Computed values

## GaN in P63mc, interstitial Cu at the perfect basal screw dislocation, Burgers vector 1/3⟨11-20⟩, line along ⟨11-20⟩, core structure: shuffle set, in the middle of a six-membered ring, one defect per 12.7 Å of line
dielectric-dependent r²SCAN hybrid on r²SCAN geometries results
remark: the same calculation in r2SCAN missed its lab check in Si; the core shifts or is rebuilt, so it depends on the defects' spacing
dislocation binding energy of the defect with charge +1, positive if attractive: 2.14 eV

## Mo at the coincidence interface of Cu(111) with N-terminated TiN(111), one solute atom per 0.66 nm², matched at 4:3 surface cells, rotated by 30°, TiN strained by -2.4% and -2.4%
RPBE results
remark: the same calculation in r2SCAN missed its lab check; an idealized interface, with no sites tried inside the TiN; the two sides sheared, so it depends on the coverage
effect of solute on work of separation, per solute atom, Rice-Wang (positive = cohesion-enhancing, negative = embrittling), Cu-side fracture surface carrying the solute: 1.91 eV

## SiH3N(CH3)2(ads) on (Co,Si)-terminated CoSi(100) with CO(ads) already present at 3.4 nm⁻², slab cell with a surface area of 1.17 nm²
rev-vdW-DF2 results
remark: this method missed its lab check on clean surfaces; an adsorbed state may be short-lived; it may split as it lands
surface binding energy of the adsorbate, E_b (negative if bound): -2.26 eV

## nitrogen-vacancy–fluorine complex near the interface of Al2O3-capped GaN(0001), at a depth of 0.9 Å in GaN, measured from interface 2 between its N face (000-1) and Al2O3
TASK results
remark: one site in one model; the same calculation in HSE06 missed its lab check
energy of the +2/0 transition level relative to the valence-band edge of GaN: 2.44 eV

## Mg at the Σ3 (111)[1-10] symmetric tilt grain boundary (coherent twin) in fcc Ir, substituting for Ir, 3.12 solute atoms per nm²
r2SCAN results
shortest Mg–Ir interatomic distance: 2.71 angstrom
net Bader charge of the Mg solute atom: 1.64 e
GB expansion along the plane normal, referenced to the clean GB: 0.01 angstrom

## interstitial H in amorphous In-W oxide (In:W = 5:1), 165-atom sample no. 1
HISS results
remark: a learned potential made the glass; not checked against measurements
conduction band minimum minus the (+1/-1) transition level from the lowest formation energy over sites in each charge state (only the hydride included for -1): -0.37 eV
defect level +1/-1 below E_C (positive = below the CBM), with each charge state at its minimum-energy site: 0.01 eV

## hydroxylated α-Al2O3(1-102) with 4.1 μ1-OH and 4.1 μ-OH per nm², etch step *Al + *OH + HF(g) + H2O(g) → *Al-F + H2O(g) + H2O(g) (HF turning OH into H2O, with H2O as the proton's relay), A_cell = 1.22 nm²
rev-vdW-DF2//r²SCAN+rVV10 results
remark: not checked against measurements; a higher saddle may lie on the way; the barrier may be largely the molecule's release from another site; the saddle covers only a later part of the step; the saddle covers only part of the step
ΔE‡_rev (adsorbed products → TS): 2.20 eV

## the aqueous cleavage of the Si-N bond of Si(NH2)3-NH2 (a cluster model of silicon nitride) by HF2⁻, 1 further explicit water, etchant at 1 mol/L, associative path
PBE0-D3(BJ)/SMD//B3LYP-D4 results
remark: this method missed its lab check; the change with temperature is unreliable; with so few waters the barrier may be far off; ωB97M-V's Si-N barriers are far below those from measured etch rates
log10 of the per-bond transition state theory rate in s⁻¹ at 80 °C in 1 M etchant: 2.4

## praseodymium-doped ZrO2, antipolar orthorhombic phase (Pbca), 6.25% of cation sites doped, 1.56% of oxygen sites vacant as compensation, no applied stress, one SQS realization with cell contents Zr30Pr2O63
r²SCAN+rVV10 results
average AIM (Bader) charge of Pr: 2.21 e
average AIM (Bader) charge of Zr: 2.68 e
average AIM (Bader) charge of O: -1.35 e

## amorphous multicomponent oxide with In, Ga and Zn cations in a mole ratio of 1:2:1, Zn atom (bonded to 4 O; 3.12 Å from the defect) at an O vacancy with one H 3.9 Å away (charge -1; as H on metal; the missing O was bonded to 1 In and 2 Ga; the metals nearest to the vacant site are In at 1.4 Å, Ga at 1.7 Å, Zn at 2.2 Å, Ga at 2.8 Å and Zn at 3.6 Å)
LAK on r²SCAN geometries results
remark: such values missed their lab check; a learned potential made the glass; metals trap two of the electrons, and in HSE06 such forms are almost never as stable as charge +1
⁶⁷Zn C_Q: 13.7 MHz

## O vacancy in the vicinity of the a-InGaZnO4/a-SiO2 interface (model no. 2), 0.5 Å into the amorphous InGaZnO4 from interface 2, total charge 0, reaction: the O vacancy + H2 → 2 H on its cations
r2SCAN results
remark: one path at one site in one model; not checked against measurements
ΔE‡ (forward): 1.16 eV
reverse activation energy: 2.16 eV
total-energy change from initial to final state: -1.00 eV

## bixbyite In2O3, complex of an Al-on-In substitution and a Zn-on-In substitution, charge -1, on the In site with 6 O at 2.18 Å and the In site with 6 O at 2.13 to 2.23 Å, atom: Al with 6 O at 1.92 to 2.03 Å, part of the defect
r2SCAN results
ground-state q_Bader(Al): 2.52 e

## reaction SiH3N(CH3)2* → N(CH3)2* + SiH3* on Si-terminated tetragonal MoSi2(112) precovered with 4.0 N(CH3)2 per nm², slab cell with a surface area of 1.24 nm²
RPBE//rev-vdW-DF2 results
remark: the surface itself rearranges; DFT didn't follow the whole path; the reactant is unbound in this method, so this means little
forward activation barrier from the adsorbed reactant: 3.32 eV

## monoclinic HfO2 in P21/c, Ta on Hf's site next to interstitial N, charge 0, on the O site with 3 Hf at 2.04 to 2.14 Å, atom: Ta with 7 O at 1.99 to 2.30 Å and 1 N at 2.04 Å, part of the defect
HSE06 ΔSCF on r²SCAN geometries results
remark: such values missed their lab check, which had only other elements; the frozen core may make Ta's shifts 10 to 20% too large
Ta 4f core-level binding energy shift relative to substitutional Ta on the Hf site in charge state +1: -0.81 eV

## the reaction Rh(CH2CHCHCH2)(Cp)* → Rh(CH2CHCHCH)(Cp)* + H* on Rh(111) precovered with 7.6 CO per nm², 1.57 nm² cell
harmonic transition-state theory on rev-vdW-DF2 results
remark: this method missed its lab check on clean surfaces' barriers; an adsorbate's ring lies on the surface, and has nearly left its metal; only an estimate, as no saddle converged; may be too fast, as any rise to the separated fragments isn't counted
log10 of the forward rate coefficient in s⁻¹ at 200 °C: 4.7
log10 of the forward rate coefficient in s⁻¹ at 300 °C: 6.2
log10 of the forward rate coefficient in s⁻¹ at 400 °C: 7.3

## perovskite CaTiO3 with 1 Ca replaced by La and 1 Ti by Ga in a supercell of 8 formula units, single SQS, zero stress, space group P1, pseudocubic axes with a ≤ b ≤ c
LDA results
remark: not checked against measurements; the perovskite cell's tilts and polarity may come from its cation order
average cation–anion–cation bond angle between linked octahedra: 153.9 °
largest cell-angle deviation Δθ_max from 90°: 1.0 °

## (101) surface of α-cristobalite SiO2 with 4.9 Q³ silanols/nm², band of the bend of OH bonded to Si (mixed with the Si-O stretch of OH bonded to Si; the 2nd highest in wavenumber of 3 such; one mode per cell) at the reacting site after the step O-H* + SiPh(OMe)3 → O-SiPh(OMe)2* + MeOH, 1.6 nm² per periodic cell
rev-vdW-DF2 results
remark: such values missed their lab check in r2SCAN+rVV10; the product may have lower forms
harmonic vibrational wavenumber ν̃: 906 cm^-1

## clean rutile SnO2(110) surface, etch step *OH + *OH → *O + H2O(g) (H2O forming from OH and a neighbouring OH; once the site has reacted with 2 HBr), A_cell = 1.29 nm²
r²SCAN+rVV10 results
remark: sensitive to the slab's thickness; the initial surface may have a lower form
slab valence band maximum (VBM) including surface states, relative to vacuum, before reaction: -7.74 eV
position of the slab's lowest empty level prior to reaction, with the vacuum level set to zero: -6.32 eV

## HCHO(ads) → CH2(ads) + O(ads) on acetylacetonate-covered Ru(0001) (2.5 ligands/nm²), 1.59 nm² cell, acac: acetylacetonate
r²SCAN+rVV10//rev-vdW-DF2 results
remark: not checked against measurements
surface reaction energy ΔE, each adsorbate in its own cell: -1.10 eV

## initially bare Ge(100), with buckled dimers (p(2×2)), then modified (added F: 6.3 per nm²), recoil ejection of GeF from the surface, kick along the outward normal to the group GeF as a whole, which has 3 Ge-Ge bonds to the surface and whose Ge lies 1.64 Å below the highest atom, 1.28 nm² cell at 0 K, one trajectory after a recoil of 6.209 eV
r²SCAN molecular dynamics results
vertical displacement of GeF at 155.4 fs: 3.52 angstrom
vertical displacement of GeF at 191.36 fs: 4.03 angstrom

## gas-phase ligand exchange between GeCl4 and SiF4 to form GeCl3F and SiClF3
transition-state theory with Eckart tunneling on ωB97M-V//ωB97X-D3(BJ) results
remark: not checked against measurements
log10 of the high-pressure-limit rate constant (cm³ molecule⁻¹ s⁻¹) at 100 °C: -37.3
log10 of the high-pressure-limit rate constant (cm³ molecule⁻¹ s⁻¹) at 200 °C: -32.3
log10 of the high-pressure-limit rate constant (cm³ molecule⁻¹ s⁻¹) at 300 °C: -29.1
log10 of the high-pressure-limit rate constant (cm³ molecule⁻¹ s⁻¹) at 400 °C: -26.8

## neutral Re atom interacting with a neutral Ir atom in vacuum, lowest-energy electronic solution found, vs. two non-interacting atoms
scalar-relativistic LDA results
remark: not checked against measurements
interaction energy at a separation of 0.45 Å: 7577.0 eV
interaction energy at a separation of 0.5 Å: 5318.0 eV
interaction energy at a separation of 0.6 Å: 2685.7 eV
interaction energy at a separation of 0.7 Å: 1465.4 eV
interaction energy at a separation of 0.8 Å: 833.6 eV
interaction energy at a separation of 0.9 Å: 486.3 eV

## reaction Ni(EtCp)2* → Ni(cyclo[C(CHCH3)CHCHCHCH])(EtCp)* + H* on Al/Ni-terminated NiAl(110) precovered with 1.8 CH3CH(CH2)CH3 per nm², slab cell with a surface area of 1.64 nm²
harmonic transition-state theory on RPBE//rev-vdW-DF2 results
remark: any barrier to entering the layer is left out; may be too fast, as any rise to the separated fragments isn't counted
common logarithm of the reaction probability per surface collision from the gas phase at 300 °C, layer blocking not included: -16.1

## model 3 of the SiO2/Si(001) interface, O atom (bonded to 2 Si at 1.62 to 1.63 Å with an angle of 146°; 2.3 Å from the defect's centre; 4.5 Å into the amorphous SiO2 from the interface) at an O vacancy (charge 0; 5.6 Å into the amorphous SiO2 from the interface) in a stack
HSE06 ΔSCF results
remark: atoms' shifts narrowly missed their lab check; one small model of the interface
O 1s CLS vs. the same atom with the defect absent: -0.08 eV

## zinc-blende GaAs in F-43m, Co-on-Ga substitution, charge -1, spin 3/2, about Td symmetry, nucleus: Ga with 4 As at 2.45 to 2.46 Å, 6.94 Å from the atom with the most spin, mean of 12 alike
PBEsol on HSE06 geometries results
remark: the isotropic part lacks core polarization
Fermi contact term for ⁶⁹Ga: -1.00 MHz
dipolar hyperfine coupling T(⁶⁹Ga) (A∥ = A_iso + 2T): 0.05 MHz

## tetragonal PbTiO3 in P4mm, Rh-on-Pb substitution, μ_i = μ_i(pure element) for every species
HSE06 results
remark: a hybrid suits this metal reservoir poorly; not checked against measurements
midgap formation energy: 1.88 eV
thermodynamically stable charge state at E_F = E_VBM + E_g/2: -1 e
formation energy at the VBM for charge state +1: 1.17 eV
formation energy at the VBM for charge state 0: 2.00 eV
formation energy at the VBM for charge state -1: 3.43 eV

## MFM capacitor at 0 V (ferroelectric: tetragonal P4mm PbTiO3 (001), both electrodes: Pt (001)), PbO-terminated film, 17 cation planes, fcc Pt electrodes clamped to the film lattice, abrupt monodomain model, top interface with a full layer of Ba on the outermost cation sites, polarization pointing into the top interface
PBEsol with a finer k-mesh on r²SCAN+rVV10 geometries results
remark: the same calculation in HSE06 missed its lab check; carriers spilled into the film in r2SCAN+rVV10, so barriers and fields reflect a pinned band edge, not the interface
conduction-band offset from the electrode Fermi level (P away from the interface): 1.02 eV
electron Schottky barrier height with polarization pointing toward the interface: -0.08 eV
E_F − E_V at the interface that the polarisation points away from: 0.62 eV
hole Schottky barrier height with polarization pointing toward the interface: 1.72 eV

## Ni in Fm-3m, ledge along [010] on the (100)-oriented surface, no reconstruction, monolayer-high
PBEsol results
remark: not checked against measurements; not resolved from the numerical error
step-step interaction coefficient A (energy per unit length A/w², terrace width w): 11 meV Å

## TiSi2 in Cmcm, W-on-Ti substitution
RPBE on r²SCAN geometries results
remark: not checked against measurements
defect formation energy of dissolved W, chemical potentials fixed by bulk W and bulk Ti: 1.77 eV

## pristine W(110), Ti atom (in Br2Ti; bonded to 2 Br, and to 4 W of the surface) of reacted TiBr4 (split into Br2Ti (on W) and 2 × Br (on W)), adsorbed at a surface density of 0.88 × 10¹⁴ per cm²
r²SCAN ΔSCF on r²SCAN+rVV10 geometries results
remark: not checked against measurements; other products may be lower; less sure for a transition metal in a compound
work-function-corrected Ti 2p3/2 binding energy shift vs. Ti with 4 bonded Br neighbours in TiBr4 vapour (Φ of the adsorbate-free surface added): -5.06 eV
Ti 2p3/2 binding-energy shift excluding final-state relaxation, with the pre-adsorption surface work function added (reference: Ti bonded to 4 Br in gas-phase TiBr4): -1.88 eV
final-state (FS) term of the Ti 2p3/2 CLS (ref. Ti bound to 4 Br in TiBr4 gas, adsorbate-free surface WF added): -3.18 eV

## InAlP2 in P-4m2, W-on-In substitution
G₀W₀@r²SCAN + r²SCAN relaxation energies results
remark: spin-orbit coupling matters here, and is left out; less sure for a partly filled d or f shell; not converged with the cell's size; not checked against measurements
(−/0) defect level above the top of the valence band: 2.05 eV

## aqueous cleavage of the Si-Si bond of Si(NH2)3-SiH3 (a cluster model of silicon-rich nitride) by HF2⁻, associative attack at 1 molar etchant, with 3 more water molecules included explicitly
PBE0-D3(BJ)/SMD//B3LYP-D4 results
remark: this method missed its lab check; the change with temperature is unreliable; probably overstates the barrier, as another protonated group would leave first; a lower path may exist
log10 of the per-bond transition state theory rate in s⁻¹ at 80 °C in 1 M etchant: 2.6